With PySCF (B3LYP, small basis), we obtain for HF with added CF₃CO₂H (15000 Pa, 150 °C) (remark: the pressure is the additive's, beside 1,000 Pa of HF) an additive-assisted transition-state energy on nitride of -0.44 eV, a fraction of the nitride etch rate due to the additive of 1, an E(TS) on oxide with the co-reactant of 0.11 eV, a common logarithm of the nitride etching rate in nanometres per minute of -0.10 and a log10 selectivity towards nitride of 5.85.